First-principles data

| formula | method | remark | adsorption energy from the free atom (negative if bound) [eV] |
|---|---|---|---|
| Rh adatom on Cu(110) | RPBE | the same calculation in r2SCAN+rVV10 missed its lab check on metal adatoms | -3.989 |